DFT results

compound  system  method  remark  Bader charge of I (ground state) [e]  Bader charge of I (with the core hole, counting its charge) [e]  adsorbate's gain of Bader electrons with the core hole (which overstates the charge transfer)
In0.5Ga0.5As(110) (clean surface)  I atom (in H2ISi; bonded to Si) of reacted SiH2I2 (split into H2ISi (on As) and I (on In)), surface coverage 0.69 nm⁻²  r²SCAN on r²SCAN+rVV10 geometries  the alloy is an ordered stand-in; other products may be lower  -0.52  0.08  0.42
GaN(10-10) (clean surface)  I atom (bonded to Ga of the surface) of reacted SiH2I2 (split into H2ISi (on Ga and N) and I (on Ga)), surface coverage 1.01 nm⁻²  r²SCAN on r²SCAN+rVV10 geometries  other products may be lower  -0.45  0.16  0.32